Relaxed structures from a DFT study of interstitial O near the interface of amorphous Al2O3 on β-Ga2O3(-201)

They can include metastable forms and reference structures, such as a clean host or a free molecule. Learned potentials proposed many of the starting structures, and made any amorphous part.

A periodic cell (Al96Ga120O325, charge -1, net moment 1 μB), relaxed in HSE06:
541
Lattice="10.9108 10.5813 0 -10.2616 10.5813 0 0 0 25.3893" pbc="T T T"
Al 0.446 9.937 0.029
Al 0.786 20.516 0.033
Ga -4.63 8.686 0.115
Ga 5.963 8.694 0.127
Ga 3.664 6.666 0.218
Ga 3.986 17.239 0.215
Ga -0.715 2.257 0.356
Ga 1.677 4.244 0.435
Ga -2.439 10.727 0.42
Ga 8.163 10.731 0.439
Ga -0.397 12.837 0.351
Ga 2.002 14.815 0.446
O 3.367 4.861 0.81
O -5.151 6.942 0.767
O 5.439 6.95 0.774
O 3.69 15.434 0.817
O -2.991 9.078 1.023
O 7.603 9.081 1.028
O 0.982 2.676 1.077
O 0.385 5.519 1.068
O -5.831 9.955 1.101
O 4.751 9.953 1.111
O 1.3 13.248 1.079
O 0.711 16.093 1.071
O -2.207 6.133 1.169
O -0.678 11.049 1.174
O 9.918 11.053 1.183
O -6.385 12.49 1.237
O 4.2 12.489 1.243
O -4.062 14.596 1.156
O 6.526 14.594 1.159
O -1.88 16.713 1.171
O 2.6 7.697 1.29
O -0.109 8.496 1.316
O -8.742 10.428 1.317
O 1.836 10.429 1.32
O -3.617 12.017 1.26
O 6.97 12.015 1.265
O 2.93 18.273 1.291
O 0.224 19.075 1.32
O -1.774 3.388 1.419
O -1.449 13.967 1.422
Ga -4.139 5.89 2.007
Ga -3.812 16.474 2.011
Ga -5.927 14.349 2.075
Ga 4.659 14.344 2.082
Ga 1.031 7.194 2.248
Ga -1.904 8.031 2.182
Ga -7.376 9.278 2.164
Ga 3.205 9.279 2.168
Ga -8.189 12.187 2.227
Ga 2.392 12.184 2.234
Ga -1.574 18.611 2.188
Ga 1.36 17.774 2.255
Ga -5.199 11.378 2.415
Ga 5.387 11.377 2.42
Ga -1.213 4.949 2.481
Ga -2.996 13.485 2.48
Ga 7.591 13.483 2.482
Ga -0.886 15.53 2.484
Ga 0.251 10.114 2.628
Ga 0.581 20.693 2.632
O 2.758 3.221 3.143
O 4.931 5.319 3.106
O -3.476 7.366 3.137
O 7.11 7.37 3.139
O 5.259 15.896 3.107
O 3.08 13.797 3.15
O -0.696 6.72 3.26
O -6.947 10.971 3.294
O 3.635 10.972 3.301
O -4.758 13.109 3.332
O 5.828 13.108 3.337
O -0.37 17.299 3.262
O -2.921 4.636 3.364
O 2.073 6.035 3.417
O -6.295 8.184 3.408
O 4.285 8.189 3.411
O 1.479 8.838 3.411
O -1.339 9.457 3.444
O 9.249 9.458 3.441
O -2.599 15.22 3.362
O 2.401 16.609 3.422
O 1.811 19.417 3.41
O 0.621 1.086 3.472
O -4.132 10.256 3.502
O 6.456 10.258 3.504
O 0.939 11.664 3.48
O -0.064 3.93 3.563
O -1.939 12.348 3.599
O 8.65 12.346 3.595
O 0.261 14.51 3.569
Ga 3.782 6.5 3.951
Ga -4.601 8.537 4.009
Ga 5.982 8.54 4.01
Ga 4.111 17.076 3.951
Ga -0.58 2.267 4.148
Ga 1.658 4.364 4.056
Ga 1.983 14.94 4.069
Ga -2.473 10.688 4.157
Ga 8.116 10.687 4.16
Ga -0.258 12.85 4.154
Ga -0.82 6.884 5.134
Ga -0.494 17.463 5.141
Ga -3.011 4.757 5.216
Ga -7.056 11.1 5.155
Ga 3.53 11.103 5.162
Ga -4.871 13.227 5.194
Ga 5.724 13.222 5.201
Ga -2.69 15.349 5.214
Ga 1.39 8.959 5.254
Ga 1.719 19.534 5.254
O -1.305 5.207 5.715
O 0.862 7.281 5.731
O -7.495 9.421 5.726
O 3.079 9.432 5.742
O -5.351 11.536 5.704
O 5.234 11.534 5.709
O -3.174 13.66 5.744
O -0.982 15.784 5.718
O 1.197 17.85 5.72
O 7.42 13.653 5.752
O 1.515 4.502 5.914
O 3.68 6.609 5.853
O -4.703 8.697 5.889
O 5.868 8.706 5.887
O -8.186 12.299 5.95
O -6.019 14.426 5.936
O 1.841 15.06 5.931
O -3.839 16.544 5.946
O 4.019 17.17 5.851
O -1.641 18.64 5.942
O -0.703 2.392 5.991
O -4.153 5.95 5.958
O -1.96 8.052 5.958
O 0.222 10.167 5.995
O -2.562 10.836 5.996
O 8.021 10.84 5.995
O 2.403 12.293 5.976
O -0.377 12.97 6
O 4.573 14.411 5.951
O 0.543 20.75 5.968
Ga 4.864 5.389 6.941
Ga 1.915 6.238 6.948
Ga -6.461 8.342 6.924
Ga 4.112 8.356 6.938
Ga 2.245 16.802 6.946
Ga 0.511 1.139 6.982
Ga 2.692 3.26 6.955
Ga -0.283 4.149 6.974
Ga -3.515 7.482 6.965
Ga 7.065 7.496 6.953
Ga -1.34 9.589 6.994
Ga 9.246 9.598 6.989
Ga -4.313 10.483 6.972
Ga 6.267 10.486 6.975
Ga 0.843 11.719 6.997
Ga -2.144 12.613 7.019
Ga 8.45 12.605 7.036
Ga 3.026 13.829 6.984
Ga 0.041 14.723 6.99
Ga 5.2 15.953 6.95
O 2.535 7.79 7.942
O 2.879 18.35 7.914
O 0.948 2.937 7.953
O -1.836 3.582 8.005
O 3.124 5.041 7.973
O 0.362 5.668 7.991
O -5.287 7.121 7.973
O 5.284 7.132 7.969
O -3.112 9.23 7.991
O 7.455 9.228 7.972
O -5.853 9.89 7.952
O 4.723 9.897 7.97
O -0.935 11.365 8.008
O 9.66 11.359 8.006
O -3.709 12.034 7.992
O 6.879 12.028 8.001
O 1.258 13.485 7.998
O -1.525 14.163 8.001
O 3.453 15.597 7.983
O 0.686 16.245 7.979
O -2.48 6.415 8.218
O -0.297 8.522 8.219
O -8.679 10.625 8.152
O 1.888 10.646 8.221
O -6.519 12.775 8.181
O 4.073 12.765 8.213
O -4.353 14.904 8.2
O 6.244 14.89 8.218
O -2.16 17.004 8.195
O 0.044 19.087 8.167
Ga -7.003 11.091 8.725
Ga 1.737 19.53 8.725
Ga -2.988 4.756 8.821
Ga -0.791 6.85 8.795
Ga 1.398 8.964 8.776
Ga 3.583 11.087 8.779
Ga -4.848 13.236 8.783
Ga 5.749 13.222 8.813
Ga -2.675 15.352 8.8
Ga -0.468 17.433 8.777
Ga 0.826 3.102 9.813
Ga 3.011 5.178 9.847
Ga -5.383 7.24 9.846
Ga 5.191 7.264 9.842
Ga 7.35 9.365 9.841
Ga -3.213 9.357 9.859
Ga -1.043 11.495 9.869
Ga 9.596 11.46 9.907
Ga 1.142 13.626 9.865
Ga 3.343 15.715 9.86
O 0.41 1.393 10.241
O 9.057 9.757 10.312
O 2.532 3.495 10.367
O 4.702 5.595 10.415
O -3.69 7.672 10.412
O 6.88 7.682 10.4
O -1.521 9.806 10.406
O 0.658 11.935 10.399
O 2.852 14.031 10.396
O 5.038 16.15 10.421
O -6.538 8.429 10.617
O 4.04 8.448 10.634
O 1.281 9.09 10.632
O -4.369 10.569 10.608
O 6.218 10.573 10.634
O -7.089 11.223 10.582
O 3.477 11.212 10.636
O -2.199 12.696 10.633
O -4.944 13.36 10.643
O -0.018 14.819 10.629
O 2.191 16.899 10.644
O -0.577 17.562 10.629
O 1.652 19.648 10.56
O -0.341 4.238 10.65
O -3.077 4.869 10.684
O 1.856 6.352 10.664
O -0.891 6.987 10.657
O 8.42 12.66 10.664
O 5.659 13.336 10.673
O -2.772 15.476 10.662
Ga -8.835 10.911 11.511
Ga -5.921 9.982 11.61
Ga 1.702 10.863 11.629
Ga -3.76 12.115 11.639
Ga -6.699 13.027 11.649
Ga 2.79 18.455 11.636
Ga -0.15 19.328 11.617
Ga -1.875 3.619 11.692
Ga 0.285 5.769 11.691
Ga -2.67 6.618 11.711
Ga 2.485 7.881 11.666
Ga -0.481 8.736 11.663
Ga 4.682 9.987 11.657
Ga 6.862 12.088 11.687
Ga 3.889 12.988 11.681
Ga -1.569 14.253 11.657
Ga -4.537 15.128 11.705
Ga 6.053 15.096 11.718
Ga 0.609 16.367 11.681
Ga -2.352 17.221 11.702
O 10.653 10.492 12.192
O -7.7 9.641 12.635
O 0.133 10.293 12.617
O -8.255 12.431 12.572
O 2.324 12.395 12.634
O -6.113 14.567 12.648
O -1.715 18.759 12.626
O -4.245 6.069 12.695
O -2.046 8.178 12.651
O 2.886 9.612 12.671
O -5.511 11.77 12.696
O 5.075 11.75 12.739
O -3.313 13.888 12.726
O 7.275 13.868 12.749
O 4.462 14.554 12.657
O -3.929 16.667 12.685
O 1.031 18.112 12.705
O -1.444 5.418 12.772
O 0.696 7.542 12.782
O -4.882 8.914 12.82
O -2.724 11.027 12.826
O -0.53 13.158 12.821
O 1.639 15.257 12.841
O -1.13 15.997 12.757
O -0.847 2.548 12.889
O 1.329 4.69 12.851
O 5.731 8.921 12.864
O 7.887 11.007 12.889
O 3.805 17.44 12.937
O 3.49 6.862 12.956
Ga -1.031 11.486 13.343
Ga 0.847 3.006 13.394
Ga -3.204 9.355 13.409
Ga 9.614 11.386 13.414
Ga 1.158 13.588 13.385
Ga 3.294 15.753 13.448
Ga 2.989 5.169 13.463
Ga -5.41 7.276 13.45
Ga 5.189 7.287 13.482
Ga 7.426 9.331 13.483
O 0.16 20.117 14.206
Al 2.783 9.732 14.438
Al -7.751 9.768 14.407
Al -5.566 11.808 14.502
Al -3.342 13.966 14.523
Al -1.44 5.498 14.593
Al 0.555 7.647 14.594
Al 5.002 11.777 14.553
Al 7.228 13.951 14.552
Al -1.104 16.103 14.593
Al 0.798 18.394 14.562
O 4.435 10.137 14.934
O -6.086 10.161 14.915
O -3.936 12.344 14.977
O 6.625 12.34 15.014
O -2.034 3.894 15.065
O 0.193 5.982 15.107
O -8.802 10.976 15.115
O -1.684 14.454 15.056
O 0.526 16.643 15.071
O 2.473 18.886 15.145
O 0.807 3.027 15.232
O 2.149 8.24 15.157
O -3.304 9.492 15.249
O 1.615 10.826 15.151
O -1.177 11.56 15.177
O 1.061 13.488 15.21
O -4.57 15.101 15.203
O 5.997 15.106 15.211
O 2.918 5.082 15.274
O -2.565 6.681 15.313
O -5.23 7.379 15.296
O 5.349 7.378 15.333
O 7.28 9.499 15.321
O 9.449 11.633 15.267
O -6.676 12.929 15.345
O 3.205 15.642 15.255
O -2.267 17.216 15.299
O -0.603 8.759 15.396
O 3.849 12.888 15.373
Al -4.146 6.066 15.901
Al -3.809 16.638 15.903
O -0.265 19.184 15.917
Al 0.484 20.948 15.944
Al 2.172 12.298 16.008
Al -2.941 11.264 16.102
Al -8.338 12.42 16.055
Al -6.165 14.504 16.089
Al 4.375 14.491 16.103
Al -0.951 2.733 16.213
Al -5.006 9.065 16.15
Al 5.54 9.07 16.185
Al -0.096 10.361 16.169
Al 7.62 11.305 16.19
Al -0.615 13.332 16.197
Al 1.344 5.13 16.419
Al -2.13 8.298 16.421
Al 1.677 15.809 16.418
Al 8.391 8.446 16.693
Al 2.675 18.923 16.941
Al 2.31 8.306 16.959
O 5.867 10.747 17.033
O 0.181 1.438 17.089
O -4.593 10.725 17.054
O 0.411 11.964 17.12
O -2.295 12.855 17.051
O 8.267 12.92 17.05
O -0.137 4.196 17.194
O -6.607 9.063 17.239
O -1.865 10.216 17.234
O 0.223 14.785 17.165
O 1.49 6.773 17.347
O -3.833 8.098 17.335
O 3.906 9.046 17.268
O 2.629 4.133 17.404
O -3.678 5.275 17.395
O 6.688 8.114 17.424
O 8.494 10.257 17.401
O 2.969 14.807 17.424
O -3.376 15.834 17.411
O 1.814 17.41 17.363
O 1.492 20.155 17.398
O 1.016 9.46 17.453
O 2.89 11.628 17.56
O -7.593 11.691 17.573
O -1.289 7.2 17.706
O -5.184 14.112 17.672
O 5.4 14.127 17.677
Al -6.146 10.734 17.901
Al 4.362 10.718 17.924
O -1.037 17.771 17.858
Al -3.304 13.985 18.074
Al 7.274 14.009 18.088
Al 1.366 11.012 18.284
Al -9.145 11.079 18.262
Al -2.398 5.961 18.359
Al -2.134 16.515 18.418
Al 3.776 4.104 18.718
Al 0.31 7.414 18.692
Al 4.112 14.718 18.726
Al 0.627 17.973 18.723
Al -2.492 11.119 18.807
Al -0.409 4.114 18.917
Al 8.018 11.092 18.933
Al -0.054 14.697 18.895
O -2.159 4.278 18.999
O -1.811 14.832 18.979
Al -3.976 8.276 19.103
Al 6.56 8.256 19.193
O -3.654 12.504 19.159
O 6.899 12.506 19.176
O 0.083 5.749 19.566
O 2.058 7.894 19.64
O 0.452 16.308 19.58
O 2.412 18.503 19.648
O 4.119 5.55 19.675
O -3.126 6.817 19.721
O -5.678 8.337 19.714
O 4.854 8.338 19.742
O -3.066 9.638 19.704
O -5.892 11.021 19.662
O 4.648 11.021 19.679
O 4.469 16.148 19.688
O 7.471 9.601 19.829
O -2.887 17.345 19.785
O 0.416 2.884 19.871
O -0.315 8.584 19.922
O -9.15 10.794 19.937
O -1.153 11.268 19.895
O 0.757 13.456 19.854
O 0.032 19.18 19.93
O 1.456 10.753 19.954
O 9.383 11.26 19.974
O -6.807 13.517 20.004
O 3.778 13.53 19.998
Al 3.555 7.162 20.136
Al 3.911 17.766 20.131
Al -5.064 12.649 20.275
Al 5.493 12.654 20.287
Al 1.902 3.065 20.819
Al 1.192 9.104 20.846
Al -6.181 9.713 20.788
Al 4.362 9.714 20.811
Al 2.23 13.647 20.817
Al 1.546 19.724 20.821
Al -0.107 1.279 20.909
Al -1.557 9.605 20.86
Al 9.041 9.585 20.906
Al 0.233 11.854 20.899
O -4.477 14.299 20.977
O 6.097 14.298 20.989
Al 4.994 5.291 21.349
Al 0.292 5.815 21.31
Al 0.622 16.38 21.327
Al -2.624 6.494 21.391
Al 5.324 15.881 21.355
Al -2.319 17.055 21.441
O 1.633 4.656 21.671
O 1.963 15.221 21.687
O -1.377 5.233 21.846
O 4.056 6.848 21.814
O -6.515 6.869 21.814
O -7.687 9.445 21.755
O 2.868 9.421 21.777
O -1.964 8.028 21.922
O -0.013 10.238 21.918
O -1.056 15.801 21.851
O -1.625 18.584 21.941
O 0.329 20.817 21.936
O 1.539 1.827 21.959
O 0.87 7.312 22.011
O 5.714 12.048 21.979
O -4.875 12.054 21.972
O 1.87 12.402 21.953
O 1.205 17.87 22.02
O -4.201 6.239 22.077
O 6.365 6.221 22.131
O -5.065 9.32 22.086
O 5.486 9.317 22.107
O -0.79 12.782 22.245
O -1.121 2.203 22.261
O -2.463 10.535 22.331
O 8.127 10.502 22.384
Al -4.122 10.648 22.749
O 4.256 4.393 22.768
Al -5.12 7.647 22.824
Al 5.446 7.639 22.842
Al 6.456 10.635 22.759
Al -4.68 13.71 22.764
Al 5.909 13.712 22.77
O 4.593 14.993 22.786
Al -1.722 3.733 22.91
Al -1.397 14.302 22.911
Al 2.618 4.758 23.166
Al -1.016 11.218 23.215
Al 9.576 11.22 23.235
Al 2.948 15.334 23.178
O -3.417 3.687 23.502
Al -7.499 9.408 23.546
O -3.094 14.265 23.497
Al 3.078 9.403 23.562
Al 1.717 1.719 23.678
Al 0.952 7.364 23.739
Al -1.98 8.298 23.665
Al 2.037 12.297 23.675
Al 1.282 17.945 23.742
Al -1.654 18.89 23.681
O -3.687 7.97 23.985
O 6.895 7.982 23.99
O 2.033 3.407 24.149
O -7.227 11.111 24.099
O 3.352 11.107 24.105
O 2.164 6.124 24.218
O -0.748 7.043 24.246
O 4.232 8.144 24.195
O -6.335 8.162 24.185
O 2.361 13.981 24.155
O 2.502 16.708 24.227
O 1.503 8.944 24.27
O -0.419 17.625 24.257
O 1.842 19.526 24.264
O 0.226 1.026 24.369
O -0.861 4.151 24.415
O -1.187 9.725 24.405
O 9.418 9.723 24.425
O 0.544 11.603 24.36
O -5.012 12.989 24.409
O 5.575 12.99 24.413
O -0.536 14.724 24.417
O -4.41 10.496 24.501
O 6.16 10.493 24.51
O -2.015 12.25 24.685
O 8.575 12.247 24.695
Al -5.792 11.543 25.145
Al 4.789 11.546 25.149
Al -3.465 13.444 25.149
Al 7.125 13.443 25.152
Al -1.02 5.658 25.302
Al -0.692 16.236 25.304
